Calculated properties

thortveitite-type indium disilicate by PBEsol+D3 => theoretical Eg (direct) 2.714 eV
rhombohedral lithium zirconium chloride (R-3) by HSE12s => theoretical Eg (direct) 5.243 eV